Computed values

- a-InGaZnO4, In atom (bonded to 6 O; 3.43 Å from the defect) at interstitial H (charge +1; as a hydroxyl; nearest metals Ga at 2.3 Å, Zn at 2.6 Å, In at 2.8 Å, In at 2.9 Å and In at 3.0 Å): LAK on r²SCAN geometries (remark: such values missed their lab check, which had only other elements; a learned potential made the glass; includes a lasting rearrangement of the glass) quadrupole coupling C_Q of ¹¹⁵In 133 MHz